First-principles data

According to hybrid DFT (HSE06), near-interface V_O in a HfO₂/SiO₂/Si(001) heterostructure (2.8 Å deep in a-HfO₂, measured from interface 3, the 2nd SiO₂/HfO₂ interface, 4-fold Hf-coordinated site) (remark: one site in one model; the defect moves or rebonds away from this site; a lower structure may be missing; this method missed its lab check) has an E(+2/0) − E_V, with E_V of Si of 0.74 eV, a (+2/0) charge transition level below the CBM of Si of 0.38 eV, an ε(+2/0) − E_VBM, a-HfO₂ of 3.96 eV, an E_CBM(a-HfO₂) − ε(+2/0) of 1.59 eV, an ε(+2/0) − E_VBM, a-SiO₂ of 4.60 eV and an E_CBM(a-SiO₂) − ε(+2/0) of 2.87 eV.
According to HISS, interstitial O near the interface of SiO2 on Si(001) under 1.5% biaxial tension (5.1 Å into the amorphous SiO2 from interface 2, bonded to 1 O + 1 Si at charge 0, bonded to 2 Si at charge -2) (remark: one site in one model; one charge is only metastable; the defect moves or rebonds away from this site; not converged with the cell's size; its depth differs with its charge; the same calculation in HSE06 missed its lab check) has an E(-1/-2) − E_V, with E_V of Si of 1.19 eV.
According to hybrid DFT (HSE06), a missing Si atom close to the HfO₂/Si(001) heterointerface (4-fold Si-coordinated site in Si, 1.7 Å away from interface 1, where the upper Si(001) face meets HfO₂) (remark: one site in one model; one charge is only metastable; the defect moves or rebonds away from this site; includes a wider rearrangement of the stack; the carrier is trapped on other atoms nearby; not converged with the cell's size; this method missed its lab check) has an E(0/-2) − E_V, with E_V of Si of 1.44 eV, a (0/-2) charge transition level below the CBM of Si of -0.32 eV, an ε(0/-2) − E_VBM, a-HfO₂ of 3.63 eV and an E_CBM(a-HfO₂) − ε(0/-2) of 1.92 eV.
According to TASK, an O vacancy with added H and F near the interface of Si4O5N2 on Si(001) (0.3 Å into the amorphous Si4O5N2 from interface 1) (remark: one site in one model; one charge is only metastable; its depth differs with its charge; the same calculation in HSE06 missed its lab check) has an E(+2/+1) − E_V, with E_V of Si of -0.56 eV, an E(+2/0) − E_V, with E_V of Si of -1.06 eV and an E(+1/0) − E_V, with E_V of Si of -1.56 eV.
According to hybrid DFT (HSE06), Si-site P complexed with H in the vicinity of the Si(001)–Si₂N₂O interface (3.5 Å from interface 1 on the Si side) (remark: one site in one model; an unsure charge correction; this method missed its lab check) has an E(+2/+1) − E_V, with E_V of Si of 0.71 eV.
According to TASK, a near-interface N-Si2 dangling bond in the Si₃N₄/Si(001) system (3.3 Å deep in a-Si₃N₄, measured from interface 2) (remark: one site in one model; one charge is only metastable; the glass itself may hold the carrier; the same calculation in HSE06 missed its lab check) has an E(0/-1) − E_V, with E_V of Si of -0.75 eV.